DFT results

Compound & Case & Theory & Remark & Energy of the pair of substitutional Cu and a vacancy on Ir sites above the most stable state of Cu there [eV] \\
\hline
Cu diffusion along the coincidence interface of Ir(111) with Ti-terminated TiN(111) & matched at 16:13 surface cells, rotated by 13.9°, TiN strained by 0.8% and 0.8% & RPBE & the same calculation in r2SCAN missed its lab check; an idealized interface; metastable, as the host can rebuild around the defect & 1.17 \\